Calculated properties

Formula	Space group	System	Theory	Remark	Result
NpPd2Ge2	I4/mmm	-	HISS	-	magnetic moment per atom 0.85 μ_B/atom
Y2TeS	R3m	P substituting for Te, 1 in 13	r2SCAN+SOC	doubtful: it includes the strain energy of another functional's geometry	ΔE$_{sub}$ 0.05 eV
Sc6Sn2S	P-3m1	-	PBEsol	-	DOS within ~0.4 eV of E$_{F}$ 1.062 states/eV per atom
(0001)-oriented rhombohedral Fe$_{3}$Ni surface	R-3m	4.0 Å thick layer	PBEsol+DMFT	-	largest persistent d-electron local moment in the paramagnet 2.753 μ_B; largest unscreened (instantaneous) d-shell local moment 2.890 μ_B
(11-20)-oriented rhombohedral KScS$_{2}$ surface	R-3m	7.6 Å thick layer	r2SCAN	-	surface energy 0.60 J m⁻²
(001)-oriented monoclinic Pd$_{2}$Ag$_{5}$ surface	C2/c	11.0 Å thick layer	r2SCAN	doubtful	DOS within ~0.2 eV of E$_{F}$ 0.287 states/eV per atom
RuRh2Pt	I-4m2	-	r2SCAN+SOC	-	DOS within ~0.2 eV of E$_{F}$ 1.161 states/eV per atom; avg. Fermi velocity v$_{F}$ 4.340 10⁵ m/s
(001)-oriented tetragonal HfTiSi surface	P4/nmm	14.5 Å thick layer	HSEsol+SOC	doubtful: it includes the strain energy of another functional's geometry	surface energy 2.07 J m⁻²
monoclinic Pt$_{2}$NiCuAl$_{6}$	Cm	gold-on-platinum substitution (next to 8 Al, 2 Cu and 1 Pt), 1/6 substitution	r2SCAN	-	DOS within ~0.4 eV of E$_{F}$ 0.191 states/eV per atom
orthorhombic Hf$_{3}$TiV$_{2}$Si$_{4}$Ge$_{2}$	Pmm2	-	optB86b-vdW	doubtful: it includes the strain energy of another functional's geometry	enthalpy of mixing ΔH$_{mix}$ from the Cmmm end members Ti$_{2}$VSi$_{2}$Ge and Hf$_{2}$VSi$_{2}$Ge 8.246 meV/atom
triclinic PdGaF$_{6}$	P-1	neutral fluorine monovacancy (site 3 of 3), 32-atom cell, chemical potentials of the pure elements	r2SCAN+D3(BJ)	-	energy of formation 2.39 eV
monoclinic Cd$_{6}$Te$_{3}$S$_{2}$Se	Cm	-	LDA	doubtful: it includes the strain energy of another functional's geometry	enthalpy of mixing ΔH$_{mix}$ from the Cm end members Cd$_{6}$S$_{5}$Se and Cd$_{6}$Te$_{5}$Se 15.34 meV/atom
La2CuZnSi2	P-6m2	(11-20) surface, 6.2 Å film	PBEsol	-	DOS within ~0.2 eV of E$_{F}$ 0.746 states/eV per atom
trigonal silver fulminate (AgNCO)	-	-	GAM	doubtful: it includes the strain energy of another functional's geometry	ΔE$_{f}$ 0.31 eV atom⁻¹
tetragonal MnNiP	P4/nmm	-	PBEsol	-	DOS within ~0.2 eV of E$_{F}$ 0.532 states/eV per atom; spin polarisation of the electronic states near the Fermi level -72.42 %; G$_{VRH}$ 97.15 GPa; Hill Young's modulus E$_{H}$ 252.8 GPa; elastic tensor component C$_{11}$ 305.1 GPa; elastic tensor component C$_{12}$ 168.1 GPa
cubic Cr$_{12}$IrRh$_{3}$	Fm-3	-	vdW-DF3-opt2	doubtful: it includes the strain energy of another functional's geometry	enthalpy of mixing ΔH$_{mix}$ from the Pm-3n end members Cr$_{3}$Ir and Cr$_{3}$Rh -0.614 meV/atom
orthorhombic FePd$_{3}$Cu	Cmcm	-	r2SCAN+rVV10	doubtful: it includes the strain energy of another functional's geometry	ΔE$_{f}$ -0.16 eV atom⁻¹
Ni2CuIn2	P3m1	(11-20) surface, 8.4 Å film	TASK	-	calculated bandgap 0.00 eV
tetragonal Ca$_{2}$Pt$_{4}$AgGa$_{3}$	P-4m2	neutral gallium monovacancy (8-fold site), 30-atom cell, chemical potentials of the pure elements	optB88-vdW	doubtful: it includes the strain energy of another functional's geometry	energy of formation 1.53 eV
monoclinic Ba$_{2}$Y$_{2}$LiCuSe$_{6}$	Pm	-	HSE06	-	average volume per atom 27.3 Å3/atom
monoclinic BiAs$_{3}$S$_{6}$	P2$_{1}$/m	2D slab, 1 layer thick	HSE06+D3	-	calculated bandgap 1.46 eV
WC-type HfS	P-6m2	phosphorus-on-sulfur substitution, 1/18 substitution	r2SCAN	-	ΔE$_{sub}$ 0.57 eV
trigonal LaSc$_{2}$NO$_{2}$	P-3m1	neutral lanthanum monovacancy, 54-atom simulation cell	HSE06	-	DOS within ~0.4 eV of E$_{F}$ 0.188 states/eV per atom
triclinic Cu$_{3}$Ga$_{3}$S$_{2}$O$_{4}$	P-1	-	SevenNet-0 (machine-learned potential)	-	aggregate shear-wave velocity V$_{S}$ 2.190 km s⁻¹; θ$_{D}$ from elastic constants 309.6 K